First-principles data

| Compound | Symmetry | Case | Theory | Remark | Isotropic ³¹P hyperfine coupling a [MHz] | Axial ³¹P hyperfine coupling b (A∥ = a + 2b) [MHz] |
|---|---|---|---|---|---|---|
| zinc-blende InP | F-43m | S on P's site next to a vacancy of In, charge 0, spin 1, about Cs symmetry, nucleus: P with 4 In at 2.56 Å, 4.05 Å from the atom with the most spin, mean of 2 alike | HSE06 hybrid DFT | the ground state is unsure; the isotropic part lacks core polarization | 14.9 | 8.03 |
| zinc-blende GaP | No. 216 | complex of a Mg-on-Ga substitution and a Mg-on-Ga substitution, charge -1, spin 1/2, about C2v symmetry, nucleus: P with 4 Ga at 2.36 to 2.37 Å, 7.71 Å from the atom with the most spin, mean of 2 alike | HSE06 hybrid DFT | probably depends on the cell's size; the isotropic part lacks core polarization | 8.36 | 10.6 |